Simulation summary

Crystal	Space group	Case	Functional	Electron affinity [eV]
KZn4P3 (11-20)	R-3m	4.0 Å thick	DFT-HSE06	2.2